{"compound": "Si32P4O74 supercell representing PSG with Si/P = 8", "system": "reaction P=O + HF → P(F)-OH of one molecule with one P=O bond, single site picked for low TS energy, d(P=O) = 1.46 Å, attacked P coordination 4 O, double-bond O coordination 1 P", "method": "PBE0-D3(BJ) on r²SCAN+rVV10 geometries", "remark": "the same calculation in r2SCAN+rVV10 missed its lab check on reaction energies; the glass is a bond-switching model", "E(product) − E(empty glass) − E(free molecule) [eV]": -0.03}
{"compound": "gas-phase reaction Ir(CH2CHCHCH2)Cp → IrCp + CH2CHCHCH2", "method": "PBE0-D3(BJ)", "remark": "not checked against measurements", "reaction enthalpy at 298 K [kJ mol⁻¹]": 462.6, "reaction entropy ΔS at T = 298 K and p = 1 bar [J/(mol K)]": 211}
{"compound": "Ta(HF)(NH)F2 adsorbed on N-terminated ε-TaN(10-11)", "method": "rev-vdW-DF2", "remark": "some starts fell apart, so it may be short-lived", "minimum adsorbate–surface Ta–N distance [angstrom]": 2.09, "shortest Ta-Ta bond length at the adsorbate/surface interface [angstrom]": 2.73, "minimum adsorbate–surface F–Ta distance [angstrom]": 2.17, "minimum adsorbate–surface N–Ta distance [angstrom]": 2.19, "longest Ta-F bond length in the adsorbate [angstrom]": 2.49, "fluorine–hydrogen bond length in the adsorbate [angstrom]": 0.95}
{"compound": "gas-phase dissociative ionization e⁻ + GaMe2(OEt) → GaMe2⁺ + OEt + 2 e⁻", "method": "r²SCAN-D4//ωB97X-D3(BJ)", "remark": "not checked against measurements; a structure keeps a stray imaginary mode", "Eth (thermochemical, 0 K) [eV]": 9.84}
{"compound": "P63mc ZnO containing 2.6×10²¹ cm⁻³ of Y_Zn substitutional defects (6.25% of Zn sites)", "system": "periodically repeated neutral dopants, lattice constants fixed at the undoped r2SCAN values, no SOC", "method": "HSE06 on r²SCAN geometries", "remark": "not checked against measurements", "free-electron density normalized to the dopant density (n/N_dop)": 1, "calculated bandgap of the undoped material [eV]": 2.514}
{"compound": "Hf0.5Zr0.5O2, tetragonal, S.G. P42/nmc, cation sites 3.12% Mg and 3.12% W", "system": "cell and ions relaxed to zero stress, single Hf15Zr15MgWO64 SQS cell", "method": "r²SCAN+rVV10", "remark": "not checked against measurements", "calculated band-gap energy (counting any defect levels) [eV]": 3.18}
{"compound": "the reaction SiI2OC(CH3)(CHC(CH3)(O))* → SiIOC(CH3)(CHC(CH3)(O))* + I* on Si-terminated PtSi(011) (axes b < a < c)", "method": "rev-vdW-DF2", "remark": "this method missed its lab check", "reaction barrier measured from the adsorbed reactant [eV]": 0.17}
{"compound": "the aqueous cleavage of the Si-N bond of Si(NH2)3-NHSi(OH)3 (a cluster model of silicon nitride) by water", "system": "3 further explicit waters, in pure water, associative path", "method": "ωB97M-V/C-PCM//B3LYP-D4", "remark": "this method missed its lab check", "ΔGRC relative to isolated reactants (T = 25 °C) [kJ mol⁻¹]": 4.8, "Gibbs free energy of the first transition state (Si-O bond formation and H transfer) relative to the separated reactants at 25 °C [kJ mol⁻¹]": 51.3, "relative Gibbs energy of intermediate 1 (adduct, 25 °C, separated reactants = 0) [kJ mol⁻¹]": -2.8, "relative Gibbs energy of TS2 (hydrogen transfer, 25 °C, separated reactants as zero) [kJ mol⁻¹]": 45.2, "free energy of intermediate 2 (an adduct) with respect to the isolated reactants at 25 °C [kJ mol⁻¹]": 3.1, "ΔG(separated reactants → adduct IM3) at 25 °C [kJ mol⁻¹]": 33.3}
{"compound": "reaction of adsorbed MoOCl3 with adsorbed BH2 to form adsorbed MoOCl2 and BH2Cl on Mo(110)", "method": "harmonic transition-state theory on RPBE//rev-vdW-DF2", "remark": "only an estimate, as no saddle converged", "log10 of the forward rate coefficient in s⁻¹ per surface site at 200 °C, for unit coverages of the reactants": 1.4, "log10 of the forward rate coefficient in s⁻¹ per surface site at 300 °C, for unit coverages of the reactants": 3.3, "log10 of the forward rate coefficient in s⁻¹ per surface site at 400 °C, for unit coverages of the reactants": 4.7, "log10 of the backward rate constant in site⁻¹ s⁻¹ at 300 °C and unit coverages": 6.3}
{"compound": "otherwise H-passivated Si(110) surface", "system": "reaction F* + H* → HF(g) (recombinative desorption) at two bonded surface atoms (Si-F and Si-H), 1.25 nm² supercell", "method": "r²SCAN+rVV10", "remark": "not checked against measurements", "energy change of reaction, final state = separated products [eV]": 3.31, "reaction energy to the adsorbed products, before desorption [eV]": 3.02, "desorption energy E_des (gaseous product) [eV]": 0.29}
{"compound": "amorphous ternary oxide containing indium and zinc in a mole ratio of 1 to 1", "system": "O atom (bonded to 3 In and 1 Zn at 1.98 to 2.24 Å), non-defective cell, melt-quench realization 1", "method": "r²SCAN with semicore states", "remark": "such values missed their lab check; a learned potential made the glass; the sign means little, as η is near 1", "C_Q (e²qQ/h) of ¹⁷O [MHz]": -2.09}
{"compound": "Σ39 (111) twist grain boundary in fcc Rh", "method": "r²SCAN", "maximum interstitial hole radius (hole center to nearest nucleus) [angstrom]": 1.96}
{"compound": "H interstitial in amorphous In-Ga-Zn-O (In:Ga:Zn = 1:3:2)", "system": "avg. over sites", "method": "HISS", "remark": "a learned potential made the glass; not checked against measurements; some of its traps are shallow in r2SCAN, and may ionise in a larger cell", "formation energy difference ΔEf (OH adjacent to two trapped electrons − hydride, q = -1) [eV]": -0.24}
{"compound": "aqueous Si-O scission with H3PO4 as the etching species (SiF3-OSiH3 cluster for SiO2)", "system": "3 added explicit waters, c(etchant) = 1 mol/L, along the associative path", "method": "PBE0-D3(BJ)/SMD//B3LYP-D4", "remark": "this method missed its lab check", "ΔGRC relative to isolated reactants (T = 25 °C) [kJ mol⁻¹]": 27.6, "relative Gibbs energy of intermediate 1 (adduct, 25 °C, separated reactants = 0) [kJ mol⁻¹]": 16.1, "G_rel(TS2) at 25 °C (Si–O bond making, isolated reactants = 0) [kJ mol⁻¹]": 28.9, "free energy of intermediate 2 (an adduct) with respect to the isolated reactants at 25 °C [kJ mol⁻¹]": 19.2, "ΔG(separated reactants → adduct IM3) at 25 °C [kJ mol⁻¹]": 25.6, "ΔG(TS4) vs. separated reactants (Si-O breaks, H transfer, 25 °C) [kJ mol⁻¹]": 52.0}
{"compound": "gas-phase reaction Hf(SiCl3)(NMe2)3 → Hf(NMe2)3 + SiCl3", "method": "ωB97M(2)//PBE0-D3(BJ)", "remark": "not checked against measurements", "BDE_298 [kJ mol⁻¹]": 348.9}
{"compound": "Nb4N5 (niobium nitride)", "space_group": "No. 87", "system": "at the r2SCAN equilibrium geometry", "method": "HSE06", "product of bulk resistivity and electron mean free path for current along a, with constant mean free path [×10⁻¹⁶ Ω m²]": 40.7, "c-axis ρ₀λ figure of merit in the constant-mean-free-path approximation [×10⁻¹⁶ Ω m²]": 7.22, "ρλ product (constant mean free path, from the direction-averaged conductivity) [×10⁻¹⁶ Ω m²]": 16.0}
{"compound": "bare TiN(100)", "system": "surface N atom (bonded to 5 Ti, and to Ta of the adsorbate; 0.1 Å above the adsorbate-free surface's top heavy atom) beside intact adsorbed TaCl5, coverage 0.86 per nm²", "method": "r²SCAN+rVV10", "length of the shortest nitrogen–titanium bond [angstrom]": 2.05, "maximum N–Ti bond length [angstrom]": 2.17, "d(N–Ta_ads) [angstrom]": 2.14}
{"compound": "AlN with 25% cation-site Cr doping in the layered-hexagonal (h-BN-type) phase, layers held planar", "system": "cell and ions relaxed to zero stress, single Al36Cr12N48 SQS cell", "method": "r²SCAN+rVV10", "remark": "not checked against measurements; a structure has almost no gap, so the k-mesh may be too coarse; an electronic state is unsure", "total energy relative to the wurtzite structure [meV per formula unit]": 49.7}
{"compound": "loss of one Cl atom from adsorbed SiCl3 to the surface, forming SiCl2* and Cl*, on Si-terminated Mo5Si3(110)", "method": "RPBE//rev-vdW-DF2", "remark": "not checked against measurements", "reaction energy for separately adsorbed reactants and products [eV]": -0.80}
{"compound": "aqueous [Ga(OH)2(H2O)4]⁺", "system": "octahedral, singlet", "method": "B3LYP-D4/C-PCM with no outer waters", "highest normal-mode frequency (harmonic) [cm⁻¹]": 3819}
{"compound": "clean copper (111) surface", "system": "1-hexyne adsorbed, 0.88 nm² surface unit cell, gas-phase pressure of 10 Pa", "method": "transition-state theory on rev-vdW-DF2//r²SCAN+rVV10", "remark": "this method missed its lab check on desorption", "log10 θeq of the intact molecule at 250 °C, neglecting reactions": -0.3}
{"compound": "substitutional Ta at a lattice site 0.8 Å below the stepped Ru(10-15) surface", "method": "rev-vdW-DF2", "remark": "this method missed its lab check on pure metals", "reaction energy ΔE for host + Ta(s) → Ta-substituted host + Ru(s) [eV]": -1.13, "E_segr from a like site at 3.9 Å depth to this site (negative if exothermic) [eV]": -0.26}
{"compound": "vapor-phase conversion of TiBr4 and SiH(CH3)3 into TiHBr3 and SiBr(CH3)3 by exchange of ligands", "method": "PW6B95-D3(BJ)//ωB97X-D3(BJ)", "remark": "not checked against measurements", "enthalpic barrier at 298 K from infinitely separated reactants along the singlet reaction path [kJ mol⁻¹]": 83.9}
{"compound": "gaseous LaI2", "system": "name: lanthanum diiodide", "method": "ωB97X-D3(BJ)", "harmonic normal-mode frequency no. 1 of 3 counted from the lowest [cm⁻¹]": 31, "harmonic normal-mode frequency no. 2 of 3 counted from the lowest [cm⁻¹]": 193, "harmonic normal-mode frequency no. 3 of 3 counted from the lowest [cm⁻¹]": 224}
{"compound": "hydrogenated amorphous carbon (a-C:H, 36 at.% H, C96H54 cell)", "system": "one NH3 molecule, at one cell's bottleneck, in a ring of 21 C atoms, centred 1.25 Å from the nearest atom of the undisturbed glass, closest contact H to H 1.65 Å, at the transition state", "method": "r²SCAN+rVV10", "remark": "the glass is a bond-switching model; for the intact gas, which may also react with the glass", "molecular Bader charge [e]": 0.00, "maximum intramolecular bond length d_max [angstrom]": 1.018, "maximum atomic displacement of the glass [angstrom]": 0.86, "distortion energy of the glass matrix [eV]": 0.74}
{"compound": "transition state in the aqueous oxidation of the Si-Si bond of SiH-Si at a corner of a ten-atom cage cut from silicon and capped with H, as on a (111) face (a cluster model of silicon) by peracetic acid", "system": "3 further explicit waters, etchant at 1 mol/L, one-step oxidation; at this point: 2 Si-O bonds form, Si-Si breaks, O-O breaks and H transfer", "method": "ωB97M-V/SMD//B3LYP-D4", "Wiberg index of the scissile Si–Si bond to the leaving group": 0.73, "net atomic charge of the silicon centre from intrinsic atomic orbitals [e]": 0.01, "IAO charge on the leaving Si [e]": 0.57, "Wiberg bond index of the forming Si–O bond": 0.15}
{"compound": "amorphous Al2O3 with 7.2 OH/nm²", "system": "reaction O-[C3H9Si]* + MoO2Cl2 → O-MoO2Cl* + [C3H9Si]Cl at a full inhibitor layer of (diethylamino)trimethylsilane (bound by SiMe3(NEt2) + H* → SiC3H9* + C4H11N; 2.7 per nm²), less one molecule per cell,, 1.11 nm² surface unit cell, gas-phase pressure of 10 Pa", "method": "transition-state theory on rev-vdW-DF2//r²SCAN+rVV10", "remark": "not checked against measurements; one patch of a glass that a learned potential made; the slab has a lower form; with estimated vibrations", "log10 of the net rate per site in s⁻¹ at 250 °C, for this reaction in the absence of competing ones": -5.3, "log10 of the net rate per site in s⁻¹ at 400 °C, for this reaction in the absence of competing ones": -4.5, "log10 of the net rate per site in s⁻¹ at 550 °C, for this reaction in the absence of competing ones": -4.0}
{"compound": "surface decomposition of SiFI3* to SiFI2* + I* on the Si termination of tetragonal-phase WSi2(112)", "method": "rev-vdW-DF2", "remark": "not checked against measurements; the surface itself rearranges", "reaction energy for separately adsorbed reactants and products [eV]": -1.69}
{"compound": "Si-H/NH-terminated β-Si3N4(0001) (6.0 and 6.0 nm⁻², respectively)", "system": "reaction N-H* + HfCl4 → N-HfCl3* + HCl, surface cell area 1.50 nm²", "method": "ωB97M-V//r²SCAN+rVV10", "remark": "not checked against measurements", "reaction energy including product desorption, relative to the separated reactants [eV]": 0.16}
{"compound": "GaF3(01-12), fivefold site", "system": "reaction Ga* + F* + HCl(g) → GaCl* + HF(g) at a top Ga atom (originally bonded to 5 F), 2.01 nm² supercell", "method": "rev-vdW-DF2//r²SCAN+rVV10", "remark": "not checked against measurements; a state may be metastable", "ΔE of ligand uptake [eV]": -0.07}
{"compound": "Nb2O5 with an amorphous structure", "system": "reaction Nb-O + H2O → Nb-OH + H-O of one molecule with one Nb-O bond, in the pre-reactive complex for attack at Nb in 5-fold O coordination, at a typical 1.91 Å bond to a leaving O that links 2 Nb at an angle of 151°", "method": "r²SCAN+rVV10", "remark": "a learned potential made the glass; other bonds change too", "Bader effective charge of the Nb being attacked [e]": 2.72, "partial charge (Bader) on the leaving O [e]": -1.18, "Bader charge on the O atom of the molecule [e]": -1.32, "Bader charge on the transferred H atom [e]": 0.66}
{"compound": "encounter complex of MoCl4 and HN(CH3)2 in the gas-phase protolysis yielding Mo(N(CH3)2)Cl3 and HCl", "system": "multiplicity = 3", "method": "PW6B95-D3(BJ)//ωB97X-D3(BJ)", "remark": "not checked against measurements", "298 K enthalpy referenced to the isolated reactants [kJ mol⁻¹]": -114.4}